Computed values

When Co4 Ir3 Ru1 (space group Pmmm, orthorhombic) is calculated with PBEsol, the volume is 12.1 Å³ per atom.
We ran HSE06 on Cr6AlP (space group Pm-3) and found that its volume is 11.1 Å³ per atom.
We ran SevenNet-l3i5+D3(BJ) (machine-learned potential) on Hf1 Pd1 S6 Zr1 (space group P1, triclinic) (biaxially strained by +2% in the (010) plane) and found that its volume is 20.2 Å³ per atom.
When Cd2 Mg1 O5 Zn2 (space group I4̄m2, tetragonal) (biaxially strained by -1.6% in the (001) plane) is calculated with r2SCAN, the volume is 13.4 Å³ per atom.
When Al3Ga4N4P3 (space group Imm2) is calculated with r2SCAN, the volume is 14.6 Å³ per atom.
We ran PBEsol on Cu1 Se2 Y1 (space group C2/m, monoclinic) and found that its volume is 22.1 Å³ per atom.
We ran PBEsol on Co2 La2 Li1 Mg1 Si4 (space group C222, orthorhombic) and found that its volume is 17.1 Å³ per atom.
We ran SevenNet-l3i5+D3(BJ) (machine-learned potential) on Rb5RhTeO2 (space group P4/mmm) and found that its volume is 33.2 Å³ per atom.
We ran PBEsol on As1 Mn1 Ti1 (space group P6̄2m, hexagonal) (120° magnetic order) and found that its volume is 13.5 Å³ per atom.
We ran r2SCAN on Co1 Ge1 Ni1 Si1 (space group Pm, monoclinic) (biaxially strained by +0.5% in the (001) plane) and found that its volume is 12.4 Å³ per atom.
When Ba2 Bi1 N4 V1 (space group P4mm, tetragonal) is calculated with PBEsol, the volume is 17.6 Å³ per atom.
When Al1 Hf1 Pt2 (space group Fm3̄m, cubic) is calculated with HSE12s, the volume is 16.5 Å³ per atom.
We ran PBEsol on B1 Hf4 N4 Zr1 (space group I4/m, tetragonal) and found that its volume is 11.9 Å³ per atom.
When Pd6 Ta1 Zn1 (space group P4/mmm, tetragonal) (at a pressure of 3 GPa) is calculated with PBEsol, the volume is 14.4 Å³ per atom.
When C1 N1 Ti4 (space group I4̄m2, tetragonal) is calculated with PBEsol, the volume is 12.7 Å³ per atom.
When Hf2Mn3Ga (space group R-3m) (at 5 GPa) is calculated with PBEsol, the volume is 13.8 Å³ per atom.
We ran HSE06+D3 on Br3 F1 (space group Cmc2₁, orthorhombic) (at a pressure of 6 GPa) and found that its volume is 22.0 Å³ per atom.
When In4 P4 Se1 Zn1 (space group R3m, rhombohedral) (biaxially strained by +2.4% in the (0001) plane) is calculated with r2SCAN, the volume is 26.1 Å³ per atom.
When Ga7 In1 S3 Se5 (space group P3m1, trigonal) is calculated with PET-MAD-S 1.6+D3(BJ) (machine-learned potential), the volume is 23.8 Å³ per atom.
We ran PET-OMat-S (machine-learned potential) on Zr2VGe6 (space group C222) and found that its volume is 17.2 Å³ per atom.
When B2 O6 Pb1 Sr1 (space group R3̄, rhombohedral) is calculated with BEEF-vdW, the volume is 13.3 Å³ per atom.
When As2 Bi3 Ga3 In2 (space group Imm2, orthorhombic) (biaxially strained by -0.75% in the (001) plane) is calculated with SevenNet-0 (machine-learned potential), the volume is 31.5 Å³ per atom.
We ran N12 on Sn3Si2 (space group R3m) (+1.6% uniaxial strain along [11-20]) and found that its volume is 28.4 Å³ per atom.
When Ge4 Ni1 Pt7 (space group C2/m, monoclinic) is calculated with PBEsol, the volume is 14.8 Å³ per atom.